First-principles data

crystal	system	method	remark	spacing between cation layers 1 and 2 (counted from the surface, mean of both faces) [Å]	spacing between cation layers 2 and 3 (counted from the surface, mean of both faces) [Å]	spacing between cation layers 3 and 4 (counted from the surface, mean of both faces) [Å]
freestanding ZrO2 membrane with (100) faces and 6 cation layers, derived from the polar oIII polymorph (Pca2_1)	P ∥ c, 1 HF(ads) per face, 26 Å² cell	r2SCAN+rVV10	not checked against measurements	2.648	2.644	2.643